Simulation summary

α-quartz SiO2 (P3221), Ge on Si's site next to interstitial Li, charge -1, atom: Li with 4 O at 1.74 to 2.18 Å, part of the defect by PBEsol ΔSCF on r²SCAN geometries (remark: such values missed their lab check, which had only other elements) => ΔEB(Li 1s) relative to Li_i (q = +1) -4.00 eV
monoclinic HfO2 (P21/c), In on Hf's site next to interstitial Li, charge 0, atom: Li with 5 O at 1.86 to 2.11 Å, 1 In at 2.36 Å and 1 Hf at 2.62 Å, part of the defect by r²SCAN ΔSCF (remark: such values missed their lab check, which had only other elements) => Li 1s XPS chemical shift vs. Li on the Hf site (q = -3) 1.01 eV, initial-state component of the Li 1s XPS chemical shift, referenced to lithium substituting for hafnium in the -3 charge state 1.66 eV, final-state contribution to the Li 1s core-level shift relative to Li on the Hf site in charge state -3 -0.65 eV
beta-gallium oxide (C2/m, monoclinic), Li-N pair (Liᵢ–N_O), charge 0, on the O site with 4 Ga at 1.87 to 2.07 Å, atom: Li with 4 O at 1.77 to 2.13 Å and 2 Ga at 2.30 to 2.34 Å, part of the defect by HSE06 ΔSCF on r²SCAN geometries (remark: such values missed their lab check, which had only other elements) => Li 1s XPS chemical shift vs. Li on the Ga site (q = -2) 1.53 eV
wurtzite beryllium oxide, vacancy-Li pair (V_O–Li_Be), charge -1, atom: Li with 3 O at 1.83 to 1.85 Å, part of the defect by HSE06 ΔSCF on r²SCAN geometries (remark: such values missed their lab check, which had only other elements) => Li 1s XPS chemical shift vs. Li on the Be site (q = -1) -0.03 eV
zinc-blende GaAs (F-43m), Zn on Ga's site next to interstitial Li, charge 0, atom: Li with 4 As at 2.46 to 2.53 Å, 1 Zn at 2.79 Å and 5 Ga at 2.88 to 2.95 Å, part of the defect by HSE06 ΔSCF on r²SCAN geometries (remark: such values missed their lab check, which had only other elements; one k-point can split like atoms by about 0.3 eV) => Li 1s XPS chemical shift vs. Li on the Ga site (q = -2) 2.77 eV